Formula & Symmetry & System & Functional & Remark & Result \\
\hline
Mg_4/θ-TaN(0001):NH (1 ML, on the next N sites) & - & most stable cluster geometry obtained, surface reaction not included & PBEsol & the same calculation in r2SCAN+rVV10 missed its lab check; rests on an intact structure that is metastable against reacting with the surface; an idealized termination & binding energy per atom relative to isolated adatoms (positive = bound) -0.25 eV; energy required to detach a single atom from the cluster onto the bare surface as an isolated adatom -0.52 eV; E/atom above the bulk metal 0.27 eV; mean adsorption energy per atom relative to free atoms (positive = exothermic) 1.44 eV; ΔE of fission into supported clusters of size 2 and 2 -0.83 eV \\
tungstenite (WS2) & P6_3/mmc, No. 194 & Nb substitutional on W neighboring a Cl substitutional on S, 2H polytype, at the measured lattice, charge 0, atom: Cl with 2 W at 2.47 Å, 1 Nb at 2.50 Å and 4 S at 3.14 to 3.17 Å, part of the defect & r2SCAN & - & QTAIM atomic charge of Cl in the ground state -0.54 e \\
low-density amorphous structure of InGaZnO4 at 5.53 grams per cubic centimetre & - & O atom (bonded to 2 In and 2 Zn; 3.59 Å from the defect) at interstitial H (charge +1; as a hydroxyl; nearest metals In at 2.7 Å, In at 2.8 Å, In at 3.0 Å, Ga at 3.2 Å and Ga at 3.3 Å) & r2SCAN & such values missed their lab check; a learned potential made the glass; includes a lasting rearrangement of the glass & NQCC C_Q for ¹⁷O -1.89 MHz; quadrupolar asymmetry parameter η_Q 0.28 \\
SrF2 & Fm-3m & fluorite-type structure, in shear on (001) along [110], other stresses relaxed & r2SCAN & past the first instability in r2SCAN & minimum phonon frequency over q-points commensurate with a small supercell at a shear strain of 24.5% (excluding acoustic modes at Γ, imaginary given as negative) -1.46 THz \\
interstitial O near the interface of SiO2 on the polar faces of 4H-SiC & - & 2.2 Å into the 4H-SiC from interface 2, the C face, (000-1), of 4H-SiC against SiO2, bonded to 3 Si at charge +2, bonded to 1 C + 2 Si at charge -2, Fermi level at the VBM of 4H-SiC, against O2 molecules & HISS & one site in one model; includes a wider rearrangement of the stack; the defect moves or rebonds away from this site; its depth differs with its charge; not checked against measurements & defect formation energy in charge state +2 -3.50 eV \\
Pca2₁ HfO2 with 6.25% Tb on cation sites, compensated by vacancies on 1.56% of O sites & - & no applied stress, one quasirandom Hf30Tb2O63 supercell, lowest-energy route found for polarity inversion of 32 f.u., path unconstrained & r2SCAN+rVV10 & 4f levels left out & saddle-point volume per cation site 33.22 Å^3; calculated band gap (at the transition state) 3.9 eV \\
alpha-quartz SiO2 & - & Bi substitutional on Si, charge 0, spin 1/2, about C1 symmetry, nucleus: Si with 4 O at 1.60 to 1.62 Å, 4.27 Å from the atom with the most spin & DD-PBE0 on HSE06 geometries & the isotropic part lacks core polarization & A_iso(²⁹Si) -11.5 MHz; A_dip(²⁹Si) (A∥ = A_iso + 2A_dip) -1.34 MHz \\
W5Si3 & I4/mcm, No. 140 & W5Si3 prototype, [001] tensile loading, all other stresses zero & r2SCAN & - & transverse strain perpendicular to the loading direction and to [100] at 1% tensile strain -0.2 %; transverse strain perpendicular to the loading direction and to [100] at 2.5% tensile strain -0.6 %; transverse strain perpendicular to the loading direction and to [100] at 5% tensile strain -1.2 % \\